Calculated properties

PTeAsSe2, sheet
functional: DFT (r2SCAN)
remark: doubtful
CBM depth below vacuum: 4.62 eV